DFT results

Within HISS+SOC, the Co-Sn-Pb compound Co2Sn3Pb (Fmm2) (at 4 GPa) is found to have an average volume per atom of 17 Å³ per atom. Within DFT (PBEsol), BaMg3C4N8 (R-3m) is found to have an average volume per atom of 13 Å³ per atom. Within HSE06+D3, CaClI (C2/m) (at 2 GPa) is found to have an average volume per atom of 32 Å³ per atom. Within optPBE-vdW, the V-Ru compound V3Ru (Immm) is found to have an average volume per atom of 13 Å³ per atom. CaTi2Ir2 (I4/mmm) was studied in PET-OMat-S (machine-learned potential), where its average volume per atom equals 20 Å³ per atom. Within MS-B86bl, the Sr-Au compound Sr4Au (P2/m) is found to have an average volume per atom of 51 Å³ per atom. TaNbTi (Imma) was studied in MACE-MPA-0 (machine-learned potential), where its average volume per atom equals 18 Å³ per atom. the La-Ag-In-Ga compound LaAgInGa2 (Imm2) was studied in PET-OMAD-S (machine-learned potential), where its average volume per atom equals 22 Å³ per atom.